DFT results

1. SrSbO₂Cl in P2₁/m, (010) surface, 12.5 Å film: GGA-PBEsol IP 5.28 eV
2. YbPdTl in P31m: r2SCAN+SOC average DOS within approximately ±0.4 eV of the Fermi level 3.323 states/eV per atom
3. ZrPdAg in I4mm, (110) surface, 4.9 Å film: r2SCAN+SOC surface energy σ 1.44 J/m2
4. FrRbK₂BrCl₃ in Pm: HSE06 hybrid DFT volume per atom 38.0 Å³/atom